ZrCl4 adsorbed on a full inhibitor layer of (dimethylamino)trimethylsilane (bound by SiMe3(NMe2) + H* → SiC3H9* + C2H7N; 2.5 per nm²) on a-HfO$_2$ with an OH site density of 6.7 sites/nm² (1.19 nm² cell, gas at 10 Pa) was studied in transition-state theory on optB88-vdW//r²SCAN+rVV10 (remark: not checked against measurements; one patch of a glass that a learned potential made; with estimated vibrations), where its log10 of the equilibrium fractional coverage by the intact molecule, ignoring reactions (250 °C) equals -4.1.